| compound | case | theory | remark | result |
|---|---|---|---|---|
| HfO2 with an amorphous structure | one Ar atom, guest in the most stable position of one cell, its centre 2.34 Å from the nearest atom of the empty glass, nearest guest–host pair Ar–O at 2.57 Å | r2SCAN on r2SCAN+rVV10 geometries | not checked against measurements; a learned potential made the glass; bonds of the glass change | incorporation energy relative to the isolated gas species (negative if bound) 1.93 eV |
| InGaZnO4 (amorphous, quench rate = 3 K/ps) | In atom (bonded to 4 O and 1 H; to 5 O without the defect; 1.74 Å from the defect) at an O vacancy holding one H (charge +1; as H on metal; the missing O was bonded to 1 In, 1 Ga and 1 Zn; nearest metals In at 1.7 Å, Ga at 2.1 Å, Zn at 2.2 Å, Zn at 2.8 Å and Ga at 3.0 Å) | r2SCAN | such values missed their lab check, which had only other elements; a learned potential made the glass | ¹¹⁵In nuclear quadrupole coupling constant (C_Q) 351 MHz; asymmetry ηQ of the quadrupole coupling tensor 0.24 |
| interstitial H near the interface of Si3N4 on the polar faces of GaN | 0.2 Å into the amorphous Si3N4 from interface 2, the N face, (000-1), of GaN against Si3N4, bonded to 1 N at charge +1, bonded to 1 N at charge -1 | HSE06 | one site in one model | net spin magnetic moment in charge state +1 0.00 μB; d_min of the H atom (bond to N, q = +1) 1.02 Å; atomic charge of H in the intrinsic atomic orbital basis, charge state +1 0.31 e |
| alpha-Al2O3 | W_i, chemical potentials referenced to the elemental phases | r2SCAN with HSE06 band edges | a lower state may be missing; an unsure finite-size correction; the guest may have taken a host atom's site; not checked against measurements | midgap formation energy 9.75 eV; ground-state defect charge for EF − EV = Eg/2 3 e |
| trimethyl(pyrrolidino)silane adsorbed on amorphous SiO2 with 4.1 Si-CH3 per nm² | adsorbed as the whole molecule, 0.69 per square nanometre | r2SCAN+rVV10 | one small patch, and a learned potential made the glass | smallest interatomic distance between non-bonded adsorbate N and surface H atoms 2.44 Å; largest change in C–C bond distance upon adsorption 0.016 Å; largest Δd(C-N) on adsorption 0.013 Å; largest Δd(Si-N) on adsorption 0.012 Å |
| 3.12 cat.% Y + 3.12 cat.% Sc co-doped tetragonal Hf0.5Zr0.5O2 (P42/nmc) with compensating O vacancies on 1.56% of O sites | zero stress, one Hf15Zr15YScO63 special quasirandom structure (SQS) | r2SCAN | the same calculation in r2SCAN+rVV10 missed its lab check; the tetragonal cell has distorted in this method | relative energy (polar Pca2_1 phase = 0) 25.8 meV per formula unit |
| gaseous [(GaF3)2]⁺ | doublet, cation of: gallium trifluoride dimer | ωB97X-D3(BJ) | - | Ga-Ga internuclear distance 2.781 Å; shortest gallium–fluorine distance 1.690 Å |
| Ta_Zr in ZrSi2(021) (Si-terminated, site depth 4.6 Å) | axes c < a < b | rev-vdW-DF2 | this method missed its lab check on pure metals | substitution energy of Ta for Zr relative to bulk Ta and bulk Zr 1.10 eV |
| cubic Y2O3 | H_i, charge +1, C1 symmetry, local vibrational mode: the 2nd highest of 3, a bend or wag of H across its bond to O | r2SCAN | - | KE(defect H)/KE(mode) 0.95; mode kinetic energy fraction on O at 0.99 Å from the defect's H 0.02; angle between ⟨100⟩ and the displacement of the defect H atom 24 ° |
| free-standing ZrO2 slab (parent phase: tetragonal P42/nmc, orientation: (001), cation layers: 6) | Miller indices referred to a 3.6 × 3.6 × 5.2 Å cell, 1 HF adsorbed per 26 Å² surface cell on each side | r2SCAN+rVV10 | not checked against measurements; the film left that phase as it relaxed, and what it became depends on the search; sensitive to the arrangement of H; the k-mesh can miss a band edge | mean ionization potential (IP) of the top and bottom surfaces 7.96 eV; χ (mean of both faces) 3.50 eV; calculated Eg (counting any surface states) 4.46 eV |
| clean ruthenium (0001) surface | reaction HfCp(NMe2)3 → Hf(C5H5)(NMe2)2* + NMe2* (HfCp(NMe2)3 = (cyclopentadienyl)tris(dimethylamido)hafnium) at a full inhibitor layer of butylphosphonic acid (bound by BuPO3H2 → PC4H10O3* + ½ H2; 5.7 per nm²), less one molecule per cell,, 1.57 nm² supercell | r2SCAN+rVV10 | not checked against measurements; a surface atom is drawn up, over an unknown barrier; from a constrained structure, not a true saddle; its electronic state is in doubt; the reference layer relaxed to a lower form | energy of the transition state with respect to the separated reactants 7.00 eV; Ea from the adsorbed state 7.63 eV; transition-state energy difference between the inhibited and uninhibited surfaces (inhibited − uninhibited, each at its best site) 9.48 eV |
| the reaction cyclo[C(CH2CH3)CH2CH2CH2CHCH]* → cyclo[C(CH2CH3)CH2CH2CHCHCH]* + H* on Mo(111) | - | optB88-vdW//rev-vdW-DF2 | the same calculation in rev-vdW-DF2 missed its lab check | forward barrier Ea,fwd, referenced to the adsorbed reactant 0.28 eV |